Computed values

ScVGe (P4/nmm, tetragonal) | DFT (r2SCAN) | formation energy from the elements -0.69 eV/atom
CsKSi2 (R3, rhombohedral) | DFT (r2SCAN) | formation energy from the elements -0.14 eV/atom
Mo11N16 (R-3m, rhombohedral) | DFT (r2SCAN) | formation energy from the elements -0.47 eV/atom
Cu3Zn2SbO6 (C2/m, monoclinic) | hybrid DFT (HSE06) | formation energy from the elements -1.14 eV/atom
AgBiO3 (Pnn2, orthorhombic) | DFT (r2SCAN) | formation energy from the elements -0.57 eV/atom
RbIn3As2Te2 (I-4m2, tetragonal) | r2SCAN+rVV10 | formation energy from the elements -0.60 eV/atom
InGaTe2 (C2/c) | r2SCAN+rVV10 | formation energy from the elements -0.41 eV/atom
Ba2Pt2O5 (P2_1/m, monoclinic) | r2SCAN+U | formation energy from the elements -1.72 eV/atom
Rb2CuNbOTe3 (P21/c) | DFT (r2SCAN) | formation energy from the elements -1.17 eV/atom
LiNi7Mo8O32 (Pm, monoclinic) | DFT (r2SCAN) | formation energy from the elements -1.85 eV/atom
Li15CuNi4(PO4)8 (P1, triclinic) | r2SCAN+U | formation energy from the elements -2.38 eV/atom
Hf8Zr7SbO32 (Cmm2, orthorhombic) | DFT (r2SCAN) | formation energy from the elements -3.58 eV/atom
Ni4In2RhRuO12 (P1, triclinic) | DFT (r2SCAN) | formation energy from the elements -1.22 eV/atom
ZnAl4SiAs6 (I-42d, tetragonal) | HSEsol | formation energy from the elements -0.49 eV/atom
K8FeSb7S16 (C2, monoclinic) | r2SCAN+rVV10 | formation energy from the elements -0.86 eV/atom
MgSc8SiS10 (P-1) | DFT (LDA) | formation energy from the elements -1.90 eV/atom
LiNiSn (F-43m, cubic) | r2SCAN+rVV10 | formation energy from the elements -0.12 eV/atom
HgCd3 (P63/mmc) | r2SCAN+rVV10 | formation energy from the elements 0.00 eV/atom; vs expt.: HgCd3 (phase not stated): formation enthalpy = -0.74 kcal/mol
Li2ZnSe2 (Pmm2, orthorhombic) | r2SCAN+rVV10 | formation energy from the elements -1.14 eV/atom
CaLaAlHfO6 (Pc, monoclinic) | DFT (r2SCAN) | formation energy from the elements -3.59 eV/atom
W12Po2Se11S11 (P31m, trigonal) | r2SCAN+D4 | formation energy from the elements -0.66 eV/atom
Cs2Ge2Se5 (P-43m, cubic) | r2SCAN+rVV10 | formation energy from the elements -0.80 eV/atom
HfGe3O8 (P2/c, monoclinic) | DFT (r2SCAN) | formation energy from the elements -2.29 eV/atom
LaThGe2 (Cmcm, orthorhombic) | DFT (r2SCAN) | formation energy from the elements -0.89 eV/atom